intermetallic WCu$_{4}$Al$_{3}$ [P4/mmm]; EAM (force field); bulk modulus: 109 GPa